Ni6GeSb (P-6m2) by G₀W₀@r2SCAN -> G0W0 quasiparticle lifetime of electrons 2 eV above the Fermi level 5.8 fs, inelastic mean free path (IMFP) of 2 eV electrons from G₀W₀ 4.4 nm, inelastic mean free path (IMFP) of 5 eV electrons from G₀W₀ 1.7 nm, G0W0 hole lifetime at 2 eV 1.9 fs, hole λ_inel (2 eV, G₀W₀) 0.2 nm
Be3CoMo2 (P63/mmc) by r2SCAN meta-GGA -> largest local moment 1.34 μB, volume magnetization μ0M 0.00 T, absolute spin polarisation at the Fermi level 0.00 %, energetic preference for ferromagnetism over the lowest-lying alternative ordering -97 meV per magnetic atom
Pb2Pd3P (Cmc21) by r2SCAN meta-GGA -> magnetic moment 0.00 Bohr magnetons per atom
(10-11)-oriented In2SrP2 surface (P63/mmc) by r2SCAN meta-GGA (remark: may be polar) -> surface energy σ 0.81 J/m^2
AlYC (Cmcm) by optB86b-vdW -> formation energy from the elements -0.51 eV per atom
ScBC (Cmcm) by r2SCAN meta-GGA -> shear elastic modulus 105 GPa, Young's modulus (Y) 257 GPa
YAu2Al (P63/mmc) by r2SCAN meta-GGA -> shear elastic modulus 48 GPa, Young's modulus (Y) 126 GPa
(0001)-oriented Nb4H3Se2S6 surface (P63/mmc) by DFT-LDA -> E_vac − EF 6.17 eV
CdCu2SiTe2S2 (Fmm2) by r2SCAN+rVV10 -> atomic volume 23.0 Å^3/atom
(100)-oriented Zr4BN surface (Cmmm) by r2SCAN meta-GGA -> surface energy σ 1.91 J/m^2
DyAs (Fm-3m) by r2SCAN meta-GGA -> density 8.07 g/cm^3, decomposition energy (negative if stable) -295 meV/atom, total density of states (TDOS) at EF 0.08 per eV per atom
orthorhombic TiCaO3 by r2SCAN meta-GGA -> minimum direct band gap in r2SCAN (starting point of the model) 2.85 eV; vs lab value: smallest direct gap 3.5 eV (orthorhombic perovskite, Gamma-Gamma, approximate)
AlGaAg2O4 (P-3m1) by HSE06 hybrid DFT -> formation energy from the elements -1.65 eV per atom
scheelite-type NbDyO4 by r2SCAN+rVV10 -> density 7.26 g/cm^3, decomposition energy (negative if stable) -120 meV/atom
(10-1)-oriented double perovskite RhZnLa2O6 surface by r2SCAN meta-GGA -> surface energy σ 1.35 J/m^2
Ge(TeO3)2 (P21/c), (10-4) surface by r2SCAN meta-GGA -> surface energy σ 0.78 J/m^2
(120)-oriented Sc5Se4 surface (I4/m) by r2SCAN meta-GGA -> E_vac − EF 3.00 eV
Cu3As2O8 (P-1) by r2SCAN+U -> bulk modulus B0 75 GPa
TiCo3Ga2 (P-3m1) by r2SCAN meta-GGA -> largest local moment 1.11 μB, volume magnetization μ0M 0.00 T, absolute spin polarisation at the Fermi level 0.00 %, energetic preference for ferromagnetism over the lowest-lying alternative ordering -37 meV per magnetic atom
TiLi2N2 (P-3m1) by DD-r2SCANH -> DD-r2SCANH minimum direct gap minus fundamental gap 0.63 eV
(103)-oriented La3P2S surface (Immm) by r2SCAN+rVV10 -> surface energy σ 0.83 J/m^2
BaSbO2Cl (Cmcm) by r2SCAN meta-GGA -> density 5.15 g/cm^3, decomposition energy (negative if stable) -49 meV/atom, energy of cohesion 4.64 eV per atom
Ag5Au4Sn (P-1), (122) surface by r2SCAN meta-GGA -> surface energy σ 0.81 J/m^2
ordered SiTe0.5S0.5 (Pm) by r2SCAN+rVV10 -> hyperbolic bandwidth 0.00 eV, CIELAB chroma C*ab 4, color coordinate L* 79, a* (redness/greenness) 1, yellowness (b*) 4, solar absorptivity of a planar surface 49 %